First-principles data

| formula | space group | method | result |
|---|---|---|---|
| orthorhombic Zr<sub>4</sub>C<sub>3</sub>N | Cmmm | r2SCAN+SOC | formation energy -1.33 eV per atom |
| cubic Co<sub>3</sub>PtSi<sub>8</sub> | Pm-3m | PET-OMat-S (machine-learned potential) | bulk modulus 165 GPa |